1. Mo(110) with one threefold-site O atom per two top-layer Mo atoms (2×1 periodicity), N atom (bonded to H, N and C) of intact adsorbed benzotriazole, coverage 0.89 per nm²: r2SCAN+rVV10 interatomic distance between bonded N and H atoms 1.02 angstrom, d_N-N 1.34 angstrom, interatomic distance between bonded N and C atoms 1.37 angstrom, perpendicular height above the outermost heavy atom of the adsorbate-free substrate 1.9 angstrom
2. trimethylgallium (TMG) on pristine Cu₂O(111), coverage 0.81 per nm², intact: r2SCAN+rVV10 (remark: partly dissociated, with a bond stretched by over 18%; at best metastable, as a reacted form is lower in r2SCAN+rVV10) surface deformation energy 0.71 eV, deformation energy of the adsorbate 1.81 eV, interaction energy of the deformed adsorbate and surface -4.34 eV, nonlocal dispersion component of E_ads -0.45 eV
3. gas-phase reaction WCl(NH2)5 → W(NH2)5 + Cl: ωB97M(2)//PBE0-D3(BJ) bond dissociation enthalpy at 298 K 274.9 kJ mol⁻¹
4. reaction Ru(dmbd)(CO)3* → Ru(dmbd)(CO)2* + CO* on Ru(0001), dmbd: 2,3-dimethylbutadiene: rev-vdW-DF2 (remark: this method puts whole depositions too far uphill; a ligand is bound by another atom than usual) ΔE_rxn (species adsorbed separately) -0.43 eV